[r2SCAN + SOC] monoclinic Cu2Ga2Se3S (C2, no. 5) (remark: The undoped crystal's own electrons and holes change the coefficient by 10 μV/K or more up to 10¹⁸ per cm³ at 900 K, and the second set's often at heavier doping and lower temperature too. Those values hang on the gap, and on giving electrons and holes the same relaxation time. r2SCAN usually makes a gap too narrow. HSE06 gives these bands a gap of 1.51 eV): relaxation-time-normalized electrical conductivity of the undoped crystal along its most conductive axis at 600 K = 0.0036 ×10¹⁸ per Ω m s, relaxation-time-normalized electrical conductivity of the undoped crystal along its most conductive axis at 900 K = 0.073 ×10¹⁸ per Ω m s, undoped σ/τ along the second-best conducting axis at 600 K = 0.0033 ×10¹⁸ per Ω m s, undoped σ/τ along the second-best conducting axis at 900 K = 0.070 ×10¹⁸ per Ω m s, intrinsic conductivity per relaxation time σ/τ at 600 K along the least conductive axis = 0.0031 ×10¹⁸ per Ω m s, intrinsic conductivity per relaxation time σ/τ at 900 K along the least conductive axis = 0.066 ×10¹⁸ per Ω m s
[HSE06 + SOC] tetragonal HgZnTe2 (P-4m2, no. 115): σa/τ (undoped, 600 K) = 0.0032 ×10¹⁸ per Ω m s, σa/τ (undoped, 900 K) = 0.054 ×10¹⁸ per Ω m s, intrinsic σ/τ along c at 600 K = 0.0026 ×10¹⁸ per Ω m s, intrinsic σ/τ along c at 900 K = 0.046 ×10¹⁸ per Ω m s
[r2SCAN + SOC] tetragonal AgZnAsO4 (I-4, no. 82): σa/τ (undoped, 900 K) = 0.0020 ×10¹⁸ per Ω m s, intrinsic σ/τ along c at 900 K = 0.0016 ×10¹⁸ per Ω m s
[r2SCAN + SOC] orthorhombic Ba2ZnZrS5 (Cmc21, no. 36) (remark: The undoped crystal's own electrons and holes change the coefficient by 10 μV/K or more up to 10¹⁸ per cm³ at 900 K, and the second set's often at heavier doping and lower temperature too. Those values hang on the gap, and on giving electrons and holes the same relaxation time. r2SCAN usually makes a gap too narrow. HSE06 gives these bands a gap of 1.78 eV): undoped electrical conductivity over relaxation time at 600 K = 4.7e-05 ×10¹⁸ per Ω m s, undoped electrical conductivity over relaxation time at 900 K = 0.0047 ×10¹⁸ per Ω m s
[HSE06 + SOC] monoclinic Bi2O2Se (C2/c, no. 15): undoped electrical conductivity over relaxation time at 900 K = 0.0026 ×10¹⁸ per Ω m s
[HSE06 + SOC] SrCdGe (Pnma): intrinsic σ/τ along c at room temperature = 23 ×10¹⁸ per Ω m s, intrinsic σ/τ along c at 600 K = 28 ×10¹⁸ per Ω m s, intrinsic σ/τ along c at 900 K = 36 ×10¹⁸ per Ω m s
[r2SCAN + SOC] tetragonal Ag2CuSbS4 (I-42m, no. 121) (remark: The undoped crystal's own electrons and holes change the coefficient by 10 μV/K or more up to 10¹⁹ per cm³ at 300 K, up to 10²⁰ at 600 K and up to 10²⁰ at 900 K, and the second set's often at heavier doping and lower temperature too. Those values, of which some even have their sign reversed, hang on the gap, and on giving electrons and holes the same relaxation time. r2SCAN usually makes a gap too narrow. HSE06 gives these bands a gap of 0.68 eV): σa/τ (undoped, 300 K) = 0.59 ×10¹⁸ per Ω m s, σa/τ (undoped, 600 K) = 1.9 ×10¹⁸ per Ω m s, σa/τ (undoped, 900 K) = 4.5 ×10¹⁸ per Ω m s, intrinsic σ/τ along c at room temperature = 0.23 ×10¹⁸ per Ω m s, intrinsic σ/τ along c at 600 K = 1.1 ×10¹⁸ per Ω m s, intrinsic σ/τ along c at 900 K = 2.8 ×10¹⁸ per Ω m s
[r2SCAN + SOC] Zr3Pd4Bi2Sb2 (I-42m) (remark: The undoped crystal's own electrons and holes change the coefficient by 10 μV/K or more up to 10¹⁸ per cm³ at 600 K and up to 10¹⁹ at 900 K, and the second set's often at heavier doping and lower temperature too. Those values, of which some even have their sign reversed, hang on the gap, and on giving electrons and holes the same relaxation time. HSE06 gives these bands a gap of 0.78 eV): σa/τ (undoped, 600 K) = 0.011 ×10¹⁸ per Ω m s, σa/τ (undoped, 900 K) = 0.20 ×10¹⁸ per Ω m s, intrinsic σ/τ along c at 600 K = 0.015 ×10¹⁸ per Ω m s, intrinsic σ/τ along c at 900 K = 0.26 ×10¹⁸ per Ω m s
[r2SCAN + SOC] cubic HgCd3Se4 (P-43m, no. 215) (remark: The undoped crystal's own electrons and holes change the coefficient by 10 μV/K or more up to 10¹⁸ per cm³ at 600 K and up to 10¹⁹ at 900 K, and the second set's often at heavier doping and lower temperature too. Those values, of which some even have their sign reversed, hang on the gap, and on giving electrons and holes the same relaxation time. r2SCAN usually makes a gap too narrow. HSE06 gives these bands a gap of 0.94 eV): undoped electrical conductivity over relaxation time at room temperature = 8.9e-05 ×10¹⁸ per Ω m s, undoped electrical conductivity over relaxation time at 600 K = 0.031 ×10¹⁸ per Ω m s, undoped electrical conductivity over relaxation time at 900 K = 0.27 ×10¹⁸ per Ω m s
[r2SCAN + SOC] monoclinic RhBi2 (P21/c, no. 14) (remark: The undoped crystal's own electrons and holes change the coefficient by 10 μV/K or more up to 10²⁰ per cm³ at 300 K, up to 10²¹ at 600 K and up to 10²¹ at 900 K, and the second set's often at heavier doping and lower temperature too. Those values, of which some even have their sign reversed, hang on the overlap, and on giving electrons and holes the same relaxation time. HSE06 gives these bands no gap): intrinsic conductivity per relaxation time σ/τ at room temperature along the least conductive axis = 9.0 ×10¹⁸ per Ω m s, intrinsic conductivity per relaxation time σ/τ at 600 K along the least conductive axis = 16 ×10¹⁸ per Ω m s, intrinsic conductivity per relaxation time σ/τ at 900 K along the least conductive axis = 27 ×10¹⁸ per Ω m s
[HSE06] rhombohedral KNdTe2 (R-3m, no. 166): undoped electrical conductivity over relaxation time at 900 K = 0.00010 ×10¹⁸ per Ω m s
[r2SCAN + SOC] 1T-PtS2 (P-3m1) (remark: The undoped crystal's own electrons and holes change the coefficient by 10 μV/K or more up to 10¹⁸ per cm³ at 600 K and up to 10¹⁹ at 900 K, and the second set's often at heavier doping and lower temperature too. Those values, of which some even have their sign reversed, hang on the gap, and on giving electrons and holes the same relaxation time. r2SCAN usually makes a gap too narrow. HSE06 gives these bands a gap of 1.30 eV): σa/τ (undoped, 600 K) = 0.0069 ×10¹⁸ per Ω m s, σa/τ (undoped, 900 K) = 0.21 ×10¹⁸ per Ω m s, intrinsic σ/τ along c at 600 K = 0.0063 ×10¹⁸ per Ω m s, intrinsic σ/τ along c at 900 K = 0.18 ×10¹⁸ per Ω m s
[r2SCAN + SOC] Bi4SeS5 (C2/m) (remark: The undoped crystal's own electrons and holes change the coefficient by 10 μV/K or more up to 10¹⁸ per cm³ at 300 K, up to 10²⁰ at 600 K and up to 10²⁰ at 900 K, and the second set's often at heavier doping and lower temperature too. Those values, of which some even have their sign reversed, hang on the gap, and on giving electrons and holes the same relaxation time. r2SCAN usually makes a gap too narrow. HSE06 gives these bands a gap of 0.44 eV): relaxation-time-normalized electrical conductivity of the undoped crystal along its most conductive axis at room temperature = 0.090 ×10¹⁸ per Ω m s, relaxation-time-normalized electrical conductivity of the undoped crystal along its most conductive axis at 600 K = 2.5 ×10¹⁸ per Ω m s, relaxation-time-normalized electrical conductivity of the undoped crystal along its most conductive axis at 900 K = 8.9 ×10¹⁸ per Ω m s, undoped σ/τ along the second-best conducting axis at room temperature = 0.039 ×10¹⁸ per Ω m s, undoped σ/τ along the second-best conducting axis at 600 K = 1.3 ×10¹⁸ per Ω m s, undoped σ/τ along the second-best conducting axis at 900 K = 5.4 ×10¹⁸ per Ω m s
[r2SCAN + SOC] rhombohedral SiAsTe3 (R-3, no. 148) (remark: The undoped crystal's own electrons and holes change the coefficient by 10 μV/K or more up to 10¹⁸ per cm³ at 600 K and up to 10¹⁹ at 900 K, and the second set's often at heavier doping and lower temperature too. Those values hang on the gap, and on giving electrons and holes the same relaxation time. r2SCAN usually makes a gap too narrow. HSE06 gives these bands a gap of 0.89 eV): σa/τ (undoped, 600 K) = 0.013 ×10¹⁸ per Ω m s, σa/τ (undoped, 900 K) = 0.21 ×10¹⁸ per Ω m s, intrinsic σ/τ along c at 600 K = 0.0067 ×10¹⁸ per Ω m s, intrinsic σ/τ along c at 900 K = 0.13 ×10¹⁸ per Ω m s
[r2SCAN + SOC] Sr3Ga2As4 (C2/c): undoped electrical conductivity over relaxation time at 600 K = 0.00014 ×10¹⁸ per Ω m s, undoped electrical conductivity over relaxation time at 900 K = 0.0082 ×10¹⁸ per Ω m s
[r2SCAN + SOC] orthorhombic Cd2ZnO3 (Imm2, no. 44) (remark: The undoped crystal's own electrons and holes change the coefficient by 10 μV/K or more up to 10¹⁸ per cm³ at 300 K, up to 10²⁰ at 600 K and up to 10²⁰ at 900 K, and the second set's often at heavier doping and lower temperature too. Those values, of which some even have their sign reversed, hang on the gap, and on giving electrons and holes the same relaxation time. r2SCAN usually makes a gap too narrow. HSE06 gives these bands a gap of 1.25 eV): intrinsic σ/τ along c at room temperature = 0.033 ×10¹⁸ per Ω m s, intrinsic σ/τ along c at 600 K = 0.63 ×10¹⁸ per Ω m s, intrinsic σ/τ along c at 900 K = 2.0 ×10¹⁸ per Ω m s